DFT results

A neutral missing Cd atom (V_Cd) in ordered Cd₀.₂₅Zn₀.₇₅S₀.₂₅Te₀.₇₅ [Pmm2, No. 25] (relative to the pure elements, supercell of 32 atoms) was studied in r²SCAN+SOC (remark: doubtful: it includes the strain energy of another functional's geometry), where its formation energy E_f equals 2.28 eV.
A neutral missing Nb atom (V_Nb) in Ba₃ScNb₂O₉ [P3̄m1, No. 164] (relative to the pure elements, supercell of 30 atoms) was studied in r²SCAN, where its formation energy E_f equals 12.68 eV.